Computed values

Ge(111), with one H on each top Ge atom, after adsorbing 2.4 O per nm² (1.25 nm² cell) was studied in r2SCAN+rVV10 (remark: from a provisional projection), where its mean ICOHP of the intact Ge–Ge back bonds before modification, for surface Ge bonded to 1 O of the added atoms equals -5.29 eV and its ICOHP_avg,after of retained Ge–Ge back bonds for surface Ge coordinated by 1 added O equals -5.34 eV.